Simulation summary

dissociation of adsorbed CH$_{3}$OH to adsorbed CH$_{2}$OH and H on Mo(321) with 1.8 preadsorbed acetylacetonate ligands per nm², 1.67 nm² cell, acac: acetylacetonate
functional: harmonic transition-state theory on r2SCAN+rVV10//rev-vdW-DF2
remark: the same calculation in rev-vdW-DF2 missed its lab check on clean surfaces' barriers; the layer has a lower arrangement that the search missed; any barrier to entering the layer is left out
base-10 logarithm of the reaction probability per incident gas molecule at 300 °C, if not blocked by the layer: 0.0

reaction SiH$_{3}$Cl* → SiH$_{2}$Cl* + H* on Si-terminated MnP-type RhSi(011) (axes b < a < c) precovered with 10.1 F per nm², 1.58 nm² cell
functional: harmonic transition-state theory on optB88-vdW//rev-vdW-DF2
remark: the same calculation in rev-vdW-DF2 missed its lab check on clean surfaces' barriers; the layer has a lower arrangement that the search missed; the saddle has no imaginary mode on a rigid slab; the surface itself rearranges; counts from the reactant's rearranged layer; may include a further rebuilding of the surface; any barrier to entering the layer is left out; the saddle is mainly another motion than the bond's breaking
base-10 logarithm of the reaction probability per incident gas molecule at 300 °C, if not blocked by the layer: -0.1

dissociation of adsorbed SiH$_{4}$ into adsorbed SiH$_{3}$ and H on F-covered, Si-terminated tetragonal MoSi$_{2}$(112) (9.7 F nm⁻²), 1.24 nm² cell
functional: harmonic transition-state theory on r2SCAN+rVV10//rev-vdW-DF2
remark: the same calculation in rev-vdW-DF2 missed its lab check on clean surfaces' barriers; the barrier may be too high, as the path starts above the reactants' lowest state; the surface itself rearranges; the layer rearranges into a higher form than its reference, and a lower one may exist; may include a further rebuilding of the surface
base-10 logarithm of the reaction probability per incident gas molecule at 300 °C, if not blocked by the layer: -8.8

the reaction Ir(acac)(CO)2* → Ir(CO)2* + acac* on Ir(211) precovered with 7.7 NH per nm², 1.82 nm² cell, acac: acetylacetonate
functional: harmonic transition-state theory on RPBE//rev-vdW-DF2
remark: may be too fast, as any rise to the separated fragments isn't counted
base-10 logarithm of the reaction probability per incident gas molecule at 300 °C, if not blocked by the layer: -16.0

the reaction Rh(C2H4)2(acac)* → Rh(C2H4)2* + acac* on Rh(111) precovered with 10.2 O per nm², 1.57 nm² cell, acac: acetylacetonate
functional: harmonic transition-state theory on rev-vdW-DF2
remark: this method missed its lab check on clean surfaces' barriers; may be too fast, as any rise to the separated fragments isn't counted
base-10 logarithm of the reaction probability per incident gas molecule at 300 °C, if not blocked by the layer: -7.3

*N$_{2}$H$_{4}$ → *NH$_{2}$NH + *H on C$_{2}$H$_{5}$*-precovered Ru(0001), 5.9 C$_{2}$H$_{5}$* nm⁻², 1.02 nm² cell
functional: harmonic transition-state theory on r2SCAN+rVV10//rev-vdW-DF2
remark: the same calculation in rev-vdW-DF2 missed its lab check on clean surfaces' barriers; any barrier to entering the layer is left out
base-10 logarithm of the reaction probability per incident gas molecule at 300 °C, if not blocked by the layer: -2.7

reaction Ti(CH3)2Cp2* → Ti(CH3)2(Cp)* + (Cp)* on Si-terminated C54-TiSi2(111) precovered with 5.5 I per nm², 1.82 nm² cell
functional: harmonic transition-state theory on rev-vdW-DF2
remark: this method missed its lab check on clean surfaces' barriers; DFT didn't follow the whole path; may be too fast, as any rise to the separated fragments isn't counted
base-10 logarithm of the reaction probability per incident gas molecule at 300 °C, if not blocked by the layer: -12.9

the reaction Si3H8* → SiH3SiH2SiH2* + H* on Si-terminated Mo3Si(110) precovered with 14.8 F per nm², 1.35 nm² cell
functional: harmonic transition-state theory on rev-vdW-DF2
remark: this method missed its lab check on clean surfaces' barriers; the layer has a lower arrangement that the search missed; the surface itself rearranges; counts from the reactant's rearranged layer; the top may be too high, as its layer is in a higher form than the reactant's; may include a further rebuilding of the surface; any barrier to entering the layer is left out
base-10 logarithm of the reaction probability per incident gas molecule at 300 °C, if not blocked by the layer: -6.9

reaction PtCl2(CO)2* → PtCl2(CO)* + CO* on Si-terminated PtSi(011) (axes b < a < c) precovered with 15.8 Si per nm², 1.58 nm² cell
functional: harmonic transition-state theory on RPBE//rev-vdW-DF2
remark: the search may have missed a lower arrangement of the layer; only an estimate, as no saddle converged; may be too fast, as any rise to the separated fragments isn't counted
log10 of the probability of reaction per surface impingement from the gas at 300 °C: -6.8

reaction CuI* → Cu* + I* on Al-terminated θ-CuAl$_{2}$(001) precovered with 6.2 C$_{2}$H$_{5}$ per nm², 1.46 nm² cell
functional: harmonic transition-state theory on rev-vdW-DF2
remark: this method missed its lab check on clean surfaces' barriers; the layer has a lower arrangement that the search missed; the barrier may be too high, as the path starts above the reactants' lowest state; the saddle has no imaginary mode on a rigid slab; the surface itself rearranges
base-10 logarithm of the reaction probability per incident gas molecule at 300 °C, if not blocked by the layer: 0.0

TaCl$_{5}$(a) → TaCl$_{4}$(a) + Cl(a) on Al-terminated Al$_{3}$Ta(110) predosed to a coverage of 17.2 H atoms/nm², 1.4 nm² cell
functional: harmonic transition-state theory on RPBE//rev-vdW-DF2
remark: the surface itself rearranges; the search may have missed a lower arrangement of the layer; may include a further rebuilding of the surface; any barrier to entering the layer is left out; may be too fast, as any rise to the separated fragments isn't counted
base-10 logarithm of the reaction probability per incident gas molecule at 300 °C, if not blocked by the layer: -3.7

reaction Al(CH3CH(CH2)CH3)3* → Al(CH3CH(CH2)CH3)2* + CH3CH(CH2)CH3* on Al-terminated RuAl(100) precovered with 1.2 dmbd per nm², 1.61 nm² cell, dmbd: 2,3-dimethylbutadiene
functional: harmonic transition-state theory on rev-vdW-DF2
remark: this method missed its lab check on clean surfaces' barriers; any barrier to entering the layer is left out; may be too fast, as any rise to the separated fragments isn't counted
base-10 logarithm of the reaction probability per incident gas molecule at 300 °C, if not blocked by the layer: -8.6